| Formula | Space group | Theory | Remark | Formation energy referenced to the C2/m phases of Pb$_3$Sn and Hg$_3$Sn [meV/atom] |
|---|---|---|---|---|
| Hg2 Pb1 Sn1 | Cmmm | DFT (r2SCAN) | doubtful: it includes the strain energy of another functional's geometry | 1.062 |